DFT results

At the MACE-MPA-0+D3(BJ) (machine-learned potential) level, BiBaSbB$_2$O$_7$ [No. 146] (remark: doubtful: the cell and its end members may not have kept one structure) shows a mixing energy relative to BaSb$_2$B$_2$O$_7$ and BaBi$_2$B$_2$O$_7$ in the R32 structure of -0.423 meV atom⁻¹.